Computed values

When the reaction Ru(cymene)(chd·H)* + H2 → Ru(chd·H)(H2)* + cymene (with the co-reactant's H-H bond parted) on amorphous Si3N4 with 4.3 NH2 and 4.3 NH per nm², carrying the product of N-H* + Ru(cymene)(chd) → N-Ru(cymene)(chd·H)* (1.16 nm² cell, gas at 10 Pa) is calculated with transition-state theory on ωB97M-V//r2SCAN+rVV10 (remark: not checked against measurements; its edge-sharing tetrahedra may be unusually reactive; one patch of a glass that a learned potential made; the reference surface relaxed to a lower form; the slab has a lower form; the surface rearranged as it relaxed; with estimated vibrations), the 250 °C desorption rate constant of the gaseous product, as log10(k/s⁻¹) is 12.7.
We ran transition-state theory on optB88-vdW//r2SCAN+rVV10 on the reaction [C4H9S]* + InMe3 → Me* + [C4H9S]InMe2 (InMe3 = trimethylindium) at a full inhibitor layer of butanethiol (bound by BuSH → C4H9S* + ½ H2; 5.6 per nm²), less one molecule per cell, on TiN(100) (clean surface) (cell footprint 1.78 nm², gas pressure set to 10 Pa) (remark: not checked against measurements; in the adsorbed product the ligand only bridges to the surface; the reference layer relaxed to a lower form; the separated products may be too high; with estimated vibrations) and found that its 250 °C desorption rate constant of the gaseous product, as log10(k/s⁻¹) is 6.1.